Simulation summary

## reaction HCHO* → CH2* + O* on Rh(111) precovered with 1.3 hfac per nm², 1.57 nm² cell, hfac: hexafluoroacetylacetonate
r2SCAN+rVV10//rev-vdW-DF2 results
remark: the same calculation in rev-vdW-DF2 missed its lab check on clean surfaces' barriers; any barrier to entering the layer is left out; the slab's lower magnetic state isn't used
ETS − E(gas-phase reactant): -0.30 eV

## step Ru(acac)2(CO)2* → Ru(acac)2(CO)* + CO* on the (0001) face of ruthenium precovered by 7.5 O atoms per nm², 1.59 nm² cell, acac: acetylacetonate
r2SCAN+rVV10//rev-vdW-DF2 results
remark: the same calculation in rev-vdW-DF2 missed its lab check on clean surfaces' barriers; any barrier to entering the layer is left out
ETS − E(gas-phase reactant): -2.25 eV

## reaction Co(iPr-dad)2* → Co(CH3CH(CH3)NCHCNCH(CH3)CH3)(iPr-dad)* + H* on Si-terminated CoSi2(111) precovered with 0.7 iPr-dad per nm², 1.49 nm² cell, iPr-dad: 1,4-diisopropyl-1,4-diazabutadiene
r2SCAN+rVV10//rev-vdW-DF2 results
remark: the same calculation in rev-vdW-DF2 missed its lab check on clean surfaces' barriers; any barrier to entering the layer is left out
ETS − E(gas-phase reactant): -0.16 eV

## the reaction Ir(MeCp)(chd)* → Ir(MeCp)* + chd* on Ir(111) precovered with 1.2 (MeCp) per nm², 1.61 nm² cell, chd: 1,3-cyclohexadiene
rev-vdW-DF2 results
remark: this method missed its lab check on clean surfaces' barriers; the path may rise further; any barrier to entering the layer is left out; only an estimate, as no saddle converged
ETS − E(gas-phase reactant): 0.11 eV

## reaction CO* → C* + O* on Si-terminated TaSi2(10-12) precovered with 5.9 O per nm², supercell area of 1.53 nm²
optB88-vdW//rev-vdW-DF2 results
remark: the same calculation in rev-vdW-DF2 missed its lab check on clean surfaces' barriers; the barrier may be too high, as the path starts above the reactants' lowest state; the surface itself rearranges; any barrier to entering the layer is left out
ETS − E(gas-phase reactant): -0.08 eV

## Al(C2H5)3* ⟶ Al(C2H5)2* + C2H5* on Al/Ir-terminated IrAl(110) with a prior C2H5 areal density of 3.9 per nm², supercell area of 1.02 nm²
rev-vdW-DF2 results
remark: this method missed its lab check on clean surfaces' barriers
ETS − E(gas-phase reactant): -0.86 eV

## MoO2I2* → MoO2I* + I* on Mo(110) precovered with 14.3 Al/nm², supercell area of 1.12 nm²
rev-vdW-DF2 results
remark: this method missed its lab check on clean surfaces' barriers
ETS − E(gas-phase reactant): -3.75 eV
ΔΔE_TS (covered − clean, each vs. gas phase): 2.18 eV

## reaction SiH3Cl* → SiH2Cl* + H* on Si-terminated IrSi(011) (axes b < a < c) precovered with 5.1 F per nm², supercell area of 1.57 nm²
optB88-vdW//rev-vdW-DF2 results
remark: the same calculation in rev-vdW-DF2 missed its lab check on clean surfaces' barriers; any barrier to entering the layer is left out
ETS − E(gas-phase reactant): -0.55 eV

## reaction Cu(hfac)(cod)* → Cu(CF3C(O)CC(CF3)O)(cod)* + H* on Al-terminated θ-CuAl2(001) precovered with 3.8 CH3 per nm², 1.83 nm² cell, cod: 1,5-cyclooctadiene, hfac: hexafluoroacetylacetonate
RPBE//rev-vdW-DF2 results
remark: the surface itself rearranges; the search may have missed a lower arrangement of the layer
ETS − E(gas-phase reactant): 2.03 eV

## reaction Al(N(CH3)2)3* → Al(N(CH3)2)2* + N(CH3)2* on Al/Ni-terminated NiAl(110) precovered with 1.2 iPr-dad per nm², 1.64 nm² cell, iPr-dad: 1,4-diisopropyl-1,4-diazabutadiene
rev-vdW-DF2 results
remark: this method missed its lab check on clean surfaces' barriers; any barrier to entering the layer is left out
ETS − E(gas-phase reactant): -1.15 eV

## the reaction Ru(EtCp)2* → Ru(cyclo[C(CHCH3)CHCHCHCH])(EtCp)* + H* on Al-terminated RuAl(100) precovered with 1.9 CH3CH(CH2)CH3 per nm², 1.61 nm² cell
rev-vdW-DF2 results
remark: this method missed its lab check on clean surfaces' barriers; any barrier to entering the layer is left out
ETS − E(gas-phase reactant): 0.09 eV

## reaction Mo(N(CH3)2)4* → Mo(CH3NCH2)(N(CH3)2)3* + H* on Si-terminated tetragonal MoSi2(112) precovered with 4.8 I per nm², supercell area of 1.65 nm²
RPBE//rev-vdW-DF2 results
remark: the layer rearranges into a higher form than its reference, and a lower one may exist; any barrier to entering the layer is left out
ETS − E(gas-phase reactant): 1.78 eV

## the reaction NbH3Cp2* → NbH2Cp2* + H* on Si-terminated NbSi2(10-12) precovered with 4.9 I per nm², 2.05 nm² cell
RPBE//rev-vdW-DF2 results
remark: the surface itself rearranges; any barrier to entering the layer is left out
ETS − E(gas-phase reactant): 1.36 eV

## SiI3N(C(CH3)(NCH3))(CH3)* → SiI2N(C(CH3)(NCH3))(CH3)* + I* over NiSi(010), Ni/Si termination, axes b < a < c
optB88-vdW//rev-vdW-DF2 results
remark: the same calculation in rev-vdW-DF2 missed its lab check
ETS − E(gas-phase reactant): -1.80 eV

## reaction SiH3CH3* → CH3* + SiH3* on Si-terminated MnP-type RhSi(011) (axes b < a < c) precovered with 8.8 CH3 per nm², supercell area of 1.58 nm²
optB88-vdW//rev-vdW-DF2 results
remark: the same calculation in rev-vdW-DF2 missed its lab check on clean surfaces' barriers; the layer has a lower arrangement that the search missed; counts from the reactant's rearranged layer; the top may be too high, as its layer is in a higher form than the reactant's; the search may have missed a lower arrangement of the layer; only an estimate, as no saddle converged
ETS − E(gas-phase reactant): 3.15 eV